Calculations on a slab cut parallel to the (001) plane of Ti$_{3}$SiC (approximately 12 Å thick, indexed in the ordered unit cell, with Hf on the outermost Ti sites) with DFT (PBEsol) yield a work function of 3.97 eV.